Calculated properties

the reaction Al(N(CH3)2)2(Cp)* → Al(N(CH3)2)(Cp)* + N(CH3)2* on Al/Rh-terminated RhAl(110)
functional: harmonic transition-state theory on rev-vdW-DF2
remark: this method missed its lab check on barriers
log10 of the forward rate constant in s⁻¹ (200 °C): 5.9
log10 of the forward rate constant in s⁻¹ (300 °C): 7.5
log10 of the forward rate constant in s⁻¹ (400 °C): 8.6
log10 of the backward rate constant in s⁻¹ (300 °C, per site at unit coverages): 5.3
log10 of the reaction probability per collision from the gas (300 °C): 0.0

gas-phase reaction WOCl4(SMe2) → WOCl4 + Me2S
functional: CCSD(T)//PBE0-D3(BJ)
bond dissociation enthalpy at 298 K: 73.1 kJ/mol

SiO2(101) (α-cristobalite, single SiOH: 4.9 nm⁻²), C atom (in a molecule with no bond to the surface; bonded to 2 H and 2 C; one of 2 alike) of intact adsorbed BuNH2, coverage 0.61 per nm²
functional: r2SCAN ΔSCF on r2SCAN+rVV10 geometries
remark: not checked against measurements
core-level C 1s binding-energy shift (relative to C bonded to 2 H and 2 C in gaseous BuNH2, 1.52 and 1.52 Å from its heavy neighbours): -0.35 eV
initial-state part of the C 1s shift (relative to C bonded to 2 H and 2 C in gaseous BuNH2, 1.52 and 1.52 Å from its heavy neighbours): 0.31 eV
final-state (screening) part of the C 1s shift (relative to C bonded to 2 H and 2 C in gaseous BuNH2, 1.52 and 1.52 Å from its heavy neighbours): -0.66 eV

clean a-InGaZnO4 slab, surface Ga atom (bonded to 4 O, and to Cl of the adsorbate; 2.1 Å below the adsorbate-free surface's top heavy atom) beside intact adsorbed ZrCl4, coverage 0.86 per nm²
functional: PBEsol ΔSCF on r2SCAN+rVV10 geometries
remark: its lab check passed, but had no case like this; one small patch, and a learned potential made the glass; its calibration, in a metal, may not carry over
core-level Ga 2p3/2 binding energy (from the vacuum level of the adsorbate-free surface, calibrated to one measured line): 1123.29 eV

isolated Ru adatom on strained Ta(110) (in-plane εxx = εyy = −3%)
functional: r2SCAN+rVV10
remark: this method missed its lab check on metal adatoms
adsorption energy from the free atom (negative if bound): -6.881 eV

diamond (C), substitutional O, neutral, 2 unpaired electrons
functional: HSE06 (partly with r2SCAN force constants) + T-matrix and Boltzmann transport
remark: the same calculation in r2SCAN missed its lab check; leaves out scattering by the defect's spin or reorientation; from a small supercell, whose images affect the defect strongly
threshold defect concentration (lowering the lattice thermal conductivity at 300 K by 10%): 2.2e+18 cm⁻³
threshold defect concentration (lowering the lattice thermal conductivity at 300 K by 50%): 3.5e+19 cm⁻³

single Au atom inserted into the a-Si:H network at 10 at.% H, charge +1, Fermi level at mid-gap, mean over cells' lowest sites
functional: PBEsol on r2SCAN geometries
remark: not checked against measurements; a learned potential made the glass; the glass settled further in some cells
solution energy (against bulk Au): -0.21 eV
solution energy (against a free Au atom): -3.94 eV

wurtzite AlN with Y on 16.7% of the cation sites, with the dopants filling adjacent basal planes in turn, stress-free, Al40Y8N48 cell
functional: r2SCAN+rVV10
density: 3.705 g/cm³
effective polar phonon frequency (perpendicular to c): 585 cm-1
effective polar phonon frequency (along c): 566 cm-1

monoclinic ZrO2, H interstitial defect complexed with a H interstitial defect, charge -1, spin 1/2, about C1 symmetry, nucleus: Zr with 7 O at 2.06 to 2.28 Å, 3.32 Å from the atom with the most spin
functional: HSE06
remark: hardly checked against measurements for such a metal; this charge is never the stable one; much of the isotropic part may be the PAW potential's error; the isotropic part is numerically unsure by about 3 MHz; the orbital term is left out, and may be large; the isotropic part lacks core polarization
isotropic ⁹¹Zr hyperfine coupling a: 7.09 MHz

a-Si3N4 surface bearing 4.3 NH2 groups and 4.3 NH groups per nm², GeCl4 adsorbed, 1.16 nm² cell
functional: transition-state theory on r2SCAN+rVV10
remark: not checked against measurements; includes a surface proton's move; one patch of a glass that a learned potential made; the slab has a lower form
Arrhenius activation energy of molecular desorption (250 °C): 0.98 eV
log10 of the prefactor of molecular desorption in s⁻¹ (250 °C): 17.0
log10 of the rate constant of molecular desorption in s⁻¹ (150 °C): 5.3
log10 of the rate constant of molecular desorption in s⁻¹ (250 °C): 7.6
log10 of the rate constant of molecular desorption in s⁻¹ (350 °C): 9.1
log10 of the rate constant of molecular desorption in s⁻¹ (450 °C): 10.1

the reaction Ru(EtCp)2(g) + [Al(CH3)2Cl]2(g) → RuAl(s) + Al(CH3)Cl2(g) + 2.12 cyclo[C(CHCH3)CHCHCHCH](g) + 7/10 H2(g) + 2.16 CH4(g)
functional: optB88-vdW//rev-vdW-DF2
remark: this method missed its lab check, putting depositions too far uphill
electronic reaction energy: 1.70 eV
reaction free energy with each gas at 1 bar (200 °C): -1.36 eV
reaction free energy with each gas at 1 bar (300 °C): -1.93 eV
reaction free energy with each gas at 1 bar (400 °C): -2.50 eV

Al-terminated Al3Ta(110) slab with one B atom substituted for Al in its uppermost atomic plane
functional: r2SCAN+rVV10 on rescaled rev-vdW-DF2 geometries
remark: the same calculation in rev-vdW-DF2 missed its lab check on pure metals
substitution energy (B taken from gaseous BH3 minus 3/2 H2, Al returned to solid Al): 0.43 eV
segregation energy (from the like site 5.3 Å deep, negative if this site is favored): -0.92 eV